Calculated properties

According to r²SCAN+rVV10, the reaction AsH3(g) → AsH2* + H* (dissociative adsorption; AsH2 goes to the In atom and H to the As atom) at two bonded surface atoms (bare In and bare As) on InAs(110) clean surface (1.57 nm² cell) has a As-In distance at the transition state (a bond that the reaction forms) of 2.68 Å, a H-As distance at the transition state (a bond that the reaction forms) of 1.76 Å, a As-H distance at the transition state (a bond that the reaction breaks) of 1.88 Å and a lower bound on the transition state's imaginary frequency of 771 cm-1.